First-principles data

With RPBE//rev-vdW-DF2, we obtain for BHOH* → BH* + OH* on Ru(0001) (remark: not checked against measurements; a bond is so stretched that an adsorbate may be little more than its pieces) a reaction energy (each species adsorbed separately) of 1.14 eV.